Calculated properties

At the PET-OMAD-S (machine-learned potential) level, tetragonal vanadium nitride V₂N [P4₂/mnm] shows a volume per atom of 10.3 A^3/atom.

According to DFT (PBEsol), cubic NaBaSrO₆I [F-43m] has a volume per atom of 14.2 A^3/atom.